PBEsol predicts that CuW2Ta2 in I4/mmm, tetragonal has an elastic constant C33 of 303.6 GPa, an elastic constant C44 of 100.1 GPa, a Poisson's ratio ν_H in the Hill approximation of 0.342, a longitudinal acoustic velocity (polycrystalline average) of 4.633 km/s, a transverse wave speed c_T in a polycrystalline solid of 2.270 km/s and an elastic Debye temperature θ_D of 303.4 K. HSE06 predicts that Sn2Cu2Ni in P-6m2, hexagonal has an elastic constant C33 of 225.8 GPa, an elastic constant C44 of 46.96 GPa, a Poisson's ratio ν_H in the Hill approximation of 0.293, a longitudinal acoustic velocity (polycrystalline average) of 4.570 km/s, a transverse wave speed c_T in a polycrystalline solid of 2.473 km/s and an elastic Debye temperature θ_D of 323.6 K. rev-vdW-DF2 gives diphosphorus triselenide in P-3m1, trigonal an elastic constant C33 of 50.24 GPa, an elastic constant C44 of 10.55 GPa and a Poisson's ratio ν_H in the Hill approximation of 0.268. PBEsol gives Nb6CN5 in P-31m, trigonal an elastic constant C33 of 669.4 GPa, an elastic constant C44 of 193.4 GPa, a Poisson's ratio ν_H in the Hill approximation of 0.251, a longitudinal acoustic velocity (polycrystalline average) of 8.478 km/s, a transverse wave speed c_T in a polycrystalline solid of 4.887 km/s and an elastic Debye temperature θ_D of 737.6 K. PBEsol gives InNi6Mo in P4/mmm, tetragonal an elastic constant C33 of 286.5 GPa, an elastic constant C44 of 107.4 GPa, a Poisson's ratio ν_H in the Hill approximation of 0.312, a longitudinal acoustic velocity (polycrystalline average) of 5.811 km/s, a transverse wave speed c_T in a polycrystalline solid of 3.037 km/s and an elastic Debye temperature θ_D of 442.5 K. PBEsol predicts that AuCo2Si2 in P4/mbm, tetragonal has an elastic constant C33 of 411.1 GPa, an elastic constant C44 of 45.82 GPa, a Poisson's ratio ν_H in the Hill approximation of 0.352, a longitudinal acoustic velocity (polycrystalline average) of 5.527 km/s, a transverse wave speed c_T in a polycrystalline solid of 2.643 km/s and an elastic Debye temperature θ_D of 386.7 K. PBEsol predicts that SnAg5 in R32, rhombohedral has an elastic constant C33 of 169.8 GPa, an elastic constant C44 of 29.34 GPa, a direction-averaged ω_p of 6.260 eV, an ω_p (basal plane) of 6.250 eV, a free-carrier plasma energy in the c direction of 6.280 eV and a (ρλ)_avg over directions of 12.81 10⁻¹⁶ Ω m². PBEsol gives CsBC in P63/mmc an elastic constant C33 of 205.0 GPa, an elastic constant C44 of 45.42 GPa, a Poisson's ratio ν_H in the Hill approximation of 0.201, a longitudinal acoustic velocity (polycrystalline average) of 6.186 km/s, a transverse wave speed c_T in a polycrystalline solid of 3.784 km/s and an elastic Debye temperature θ_D of 509.2 K. PBEsol gives ordered In0.75Ga0.25Bi in I-42m, tetragonal an elastic constant C33 of 50.59 GPa, an elastic constant C44 of 20.41 GPa, a Poisson's ratio ν_H in the Hill approximation of 0.318, a longitudinal acoustic velocity (polycrystalline average) of 2.844 km/s, a transverse wave speed c_T in a polycrystalline solid of 1.468 km/s and an elastic Debye temperature θ_D of 147.8 K. PBEsol gives ordered Ga0.5Al0.5N in P3m1, trigonal an elastic constant C33 of 383.2 GPa, an elastic constant C44 of 97.60 GPa, a Poisson's ratio ν_H in the Hill approximation of 0.258, a H_V (empirical estimate) of 17.06 GPa, a longitudinal acoustic velocity (polycrystalline average) of 8.553 km/s and a transverse wave speed c_T in a polycrystalline solid of 4.882 km/s. PBEsol gives Nb3Ta2TiN6 in P3m1, trigonal an elastic constant C33 of 816.5 GPa, an elastic constant C44 of 204.3 GPa, a Poisson's ratio ν_H in the Hill approximation of 0.231, a longitudinal acoustic velocity (polycrystalline average) of 7.820 km/s, a transverse wave speed c_T in a polycrystalline solid of 4.624 km/s and an elastic Debye temperature θ_D of 697.1 K. HSE06 gives MnLaSi3 in I4mm, tetragonal an elastic constant C33 of 159.5 GPa, an elastic constant C44 of 47.21 GPa, a Poisson's ratio ν_H in the Hill approximation of 0.265, a longitudinal acoustic velocity (polycrystalline average) of 5.875 km/s, a transverse wave speed c_T in a polycrystalline solid of 3.324 km/s and an elastic Debye temperature θ_D of 425.6 K. PBEsol predicts that scheelite-type BaWO4 in I41/a (started as I41/a) has an elastic constant C33 of 83.16 GPa, an elastic constant C44 of 26.74 GPa, a Poisson's ratio ν_H in the Hill approximation of 0.325, a longitudinal acoustic velocity (polycrystalline average) of 3.863 km/s, a transverse wave speed c_T in a polycrystalline solid of 1.969 km/s and an elastic Debye temperature θ_D of 258.2 K. r2SCAN gives ZrTi2N3 in I4/mmm, tetragonal an elastic constant C33 of 530.4 GPa, an elastic constant C44 of 146.4 GPa, a Poisson's ratio ν_H in the Hill approximation of 0.236, a longitudinal acoustic velocity (polycrystalline average) of 9.129 km/s, a transverse wave speed c_T in a polycrystalline solid of 5.367 km/s and an elastic Debye temperature θ_D of 808.0 K. HSE06 gives LaLuZrGa2 in I-4m2 an elastic constant C33 of 140.7 GPa, an elastic constant C44 of 42.20 GPa, a Poisson's ratio ν_H in the Hill approximation of 0.263, a longitudinal acoustic velocity (polycrystalline average) of 4.075 km/s, a transverse wave speed c_T in a polycrystalline solid of 2.311 km/s and an elastic Debye temperature θ_D of 261.0 K. HSE06 gives AuRb3I2 in I4/mmm, tetragonal an elastic constant C33 of 22.37 GPa, an elastic constant C44 of 3.05 GPa, a Poisson's ratio ν_H in the Hill approximation of 0.279, a longitudinal acoustic velocity (polycrystalline average) of 2.031 km/s, a transverse wave speed c_T in a polycrystalline solid of 1.125 km/s and an elastic Debye temperature θ_D of 101.4 K.